bare monoclinic HfO2(001), C atom (bonded to 3 H and C; 1.9 Å above the adsorbate-free surface's top heavy atom) of intact adsorbed AlEt3, coverage 0.95 per nm² / r²SCAN on r²SCAN+rVV10 geometries (remark: the surface is metastable, as it has a lower form; at best metastable, as a reacted form is lower) / ground-state QTAIM charge of C: 0.07 e / net Bader charge of the core-ionized carbon atom, core-hole charge included: -1.04 e / change in adsorbate Bader electron population from the ground state to the core-hole state (overestimates electron transfer): 0.13